Calculations on Sr3NiCu2 intermetallic (Cmcm, no. 63) with PBEsol yield a formation energy of -0.01 eV/atom. With r2SCAN+U, we obtain for Cs2CeCuF6 (cesium cerium copper fluoride) (Fm-3m, no. 225) a formation energy of -3.13 eV/atom. With r²SCAN, we obtain for VMn8Si2B9 (Cmcm) a formation energy of -0.46 eV/atom. Calculations on K2Zr6C3O6 (P-31m) with r²SCAN yield a formation energy of -2.32 eV/atom. Calculations on Na6Nb5MoOF35 (P1, no. 1) with optB86b-vdW yield a formation energy of -3.10 eV/atom. Calculations on Cs5Cd4As2Te2I3 (Pmmm, no. 47) with r2SCAN+rVV10 yield a formation energy of -1.07 eV/atom. With r²SCAN, we obtain for anatase-type zirconium oxide a formation energy of -3.71 eV/atom. When ZrO2 (phase not stated) is measured, the formation enthalpy is -1097.5 kJ/mol (298 K). Calculations on Li4CdGe2TeSe6 (Cc, no. 9) with r²SCAN yield a formation energy of -0.87 eV/atom. Calculations on BSe (R3m) with r2SCAN+rVV10 yield a formation energy of -0.21 eV/atom. Calculations on PdTe3 (R-3m) with r²SCAN yield a formation energy of -0.18 eV/atom. Calculations on Ru2HfSi (ruthenium hafnium silicide) (Fm-3m, no. 225) with r2SCAN+rVV10 yield a formation energy of -0.85 eV/atom. Calculations on Sn2SeS3 (R-3m, no. 166) with r2SCAN+rVV10 yield a formation energy of -0.50 eV/atom. With r2SCAN+rVV10, we obtain for WZnAl2 intermetallic (I4/mmm, no. 139) a formation energy of -0.15 eV/atom. Calculations on NbMoPS2 (Pnma, no. 62) with r²SCAN yield a formation energy of -1.01 eV/atom. Calculations on Tl2TaV5O16 (thallium tantalum vanadium oxide) (Pm, no. 6) with r²SCAN yield a formation energy of -2.41 eV/atom. With LAK, we obtain for Mg7Be8Al2Si15P32 (P-4, no. 81) a formation energy of -0.45 eV/atom. With r²SCAN, we obtain for TaPtGa (F-43m) a formation energy of -0.69 eV/atom. Calculations on NaAcCrTcO6 (Cm, no. 8) with HSE06 yield a formation energy of -2.29 eV/atom. With HSEsol, we obtain for ZrS2 (zirconium(IV) sulfide) (Pnnm, no. 58) a formation energy of -1.64 eV/atom. In experiments on ZrS2 (P-3m1), the formation enthalpy is -135.3 kcal/mol (298 K). With r²SCAN, we obtain for KHf4Nb2N9 (potassium hafnium niobium nitride) (Cmcm, no. 63) a formation energy of -1.49 eV/atom. Calculations on Cu2NbSi (copper niobium silicide) (Cmcm, no. 63) with LDA yield a formation energy of -0.38 eV/atom. Calculations on BaAc2ThGeS3 (P4/mmm, no. 123) with r²SCAN yield a formation energy of -1.98 eV/atom. Calculations on Nd4Si2O7Te2Se (I41/amd, no. 141) with r²SCAN yield a formation energy of -2.95 eV/atom. Calculations on Sc6Hf2N7 (scandium hafnium nitride) (P4332, no. 212) with r²SCAN yield a formation energy of -2.03 eV/atom. Calculations on ZnIn2GeN4 (I-42m, no. 121) with r²SCAN yield a formation energy of -0.17 eV/atom. Calculations on NbPd intermetallic (Pnma, no. 62) with LDA yield a formation energy of -0.20 eV/atom. With r2SCAN+rVV10, we obtain for CsLi3Ba3Pt3 intermetallic (Cmcm, no. 63) a formation energy of -0.52 eV/atom. With r2SCAN+rVV10, we obtain for BiSb3Te3 (R-3m, no. 166) a formation energy of -0.14 eV/atom. With r²SCAN, we obtain for Au4Ge3P5 (Pc, no. 7) a formation energy of -0.15 eV/atom. With r²SCAN, we obtain for Ta3Co2Ir9Cd4 intermetallic (Cmmm, no. 65) a formation energy of -0.37 eV/atom. With r2SCAN+rVV10, we obtain for KNO3 (potassium nitrate) (P4332, no. 212) a formation energy of -1.01 eV/atom. Experiment gives KNO3 (rhomb) a formation enthalpy of -494.5 kJ/mol (298 K). Calculations on Ba5Ir4As4Br2F4 (I4/mmm, no. 139) with r2SCAN+rVV10 yield a formation energy of -2.14 eV/atom.